Calculated properties

crystal, space group, case, functional, remark, result
amorphous indium gallium oxide with an atomic In:Ga ratio of 1:2, -, "In atom (bonded to 5 O; to 6 O without the defect; 2.33 Å from the defect) at an O vacancy holding one H (charge +1; as H on metal; the missing O was bonded to 1 In and 2 Ga; nearest metals Ga at 1.9 Å, Ga at 2.0 Å, In at 2.3 Å, In at 3.3 Å and Ga at 3.5 Å)", r2SCAN meta-GGA, "such values missed their lab check, which had only other elements; a learned potential made the glass", quadrupole coupling C_Q of ¹¹⁵In 349 MHz; field-gradient asymmetry η 0.38
extra Sb atom in organosilicate glass (SiCOH) with CH₂ as a quarter of its bridges, -, "q = -1, midgap Fermi level, mean over the most stable site in each supercell", r²SCAN+rVV10 on r²SCAN geometries, not checked against measurements; the glass is a bond-switching model, solution energy (against bulk Sb) 3.25 eV; solution energy (against a free Sb atom) 0.46 eV
"native oxide of molybdenum, modeled as amorphous MoO₃ with 4.1 OH per nm²", -, "full inhibitor layer of aniline (bound by aniline + OH* → C6H6N* + H2O), 1.46 nm² supercell, coverage of 2.7 molecules/nm²", r²SCAN+rVV10, one patch of a glass that a learned potential made; this layer may not form, mean length of the N-Mo bonds to the surface 2.06 Å; mean Bader charge of a molecule's largest adsorbed fragment -0.24 e; change in the cell's dipole moment from the uninhibited surface (positive if its positive end points outward) 1.10 e Å
YAuPb, F-43m, -, PBEsol + Boltzmann transport with electron-phonon scattering, "the same calculation in r2SCAN missed its lab check on Hall coefficients for a constant mean free path; its Fermi surface is small, so slight doping could change this greatly; it has a gap, or nearly one, in some functional, so may be no metal; may not be converged; the functionals disagree on the Hall coefficient's sign", ordinary weak-field Hall coefficient at 295 K (negative if electron-like) -336 ×10⁻¹⁰ m³/C; phonon-limited Hall mobility at 295 K 200 cm²/(V s)
β-Ga₂O₃, C2/m, "interstitial Mn (Mnᵢ), in the lowest-energy configuration along its migration path", r2SCAN meta-GGA, a rival form or path lies close; the supercell may bias an open shell's anisotropy; not checked against measurements, "lowest principal value of the elastic dipole (positive if it expands the crystal) (charge +2, Fermi level at the valence band top) 11.6 eV; middle principal value of the elastic dipole (positive if it expands the crystal) (charge +2, Fermi level at the valence band top) 19.3 eV; highest principal value of the elastic dipole (positive if it expands the crystal) (charge +2, Fermi level at the valence band top) 27.4 eV"
"Si(OH)F₂–OSiH₃ + H2O (aqueous Si–O cleavage assisted by NH₃, SiO₂ cluster model)", -, "associative pathway, 3 additional explicit waters, etchant concentration 1 mol/L", LC-ωPBE-D3(BJ)/SMD//B3LYP-D4, this method missed its lab check, "Gibbs energy of the reactant complex relative to the separated reactants (25 °C) -7.4 kJ/mol; Gibbs energy of the first transition state relative to the separated reactants (Si-O forms and H transfer, 25 °C) 37.2 kJ/mol; Gibbs energy of the intermediate relative to the separated reactants (adduct, 25 °C) -21.0 kJ/mol; Gibbs energy of the second transition state relative to the separated reactants (Si-O breaks, 25 °C) 43.6 kJ/mol; Gibbs energy of the product complex relative to the separated reactants (25 °C) 5.0 kJ/mol"
ordered Hf₀.₅Zr₀.₅O₂, Pc, "complex of a substitutional La impurity at the Hf site and interstitial H (La_Hf–Hᵢ), ordered phase of the alloy, minimum-energy defect configuration at each q", HSE06 hybrid DFT, not checked against measurements, lowest principal value of the elastic dipole (positive if it expands the crystal) (charge 0) 17.2 eV; middle principal value of the elastic dipole (positive if it expands the crystal) (charge 0) 21.6 eV; highest principal value of the elastic dipole (positive if it expands the crystal) (charge 0) 22.9 eV
F_O at the 180° domain wall parallel to (100) in the tetragonal phase of PbTiO₃, -, "pseudomorphic to SrTiO₃, q = +1, defect coordinates (0.5, 0, 0.5) referred to the non-polar parent structure, defect coverage of one per 65 Å² of wall", PBEsol on r²SCAN+rVV10 geometries, "not checked against measurements; uncorrected for its images' field, which can attract the wall", binding energy to the wall (positive if they attract) 0.086 eV; size of its energy difference between the two domains 0.001 eV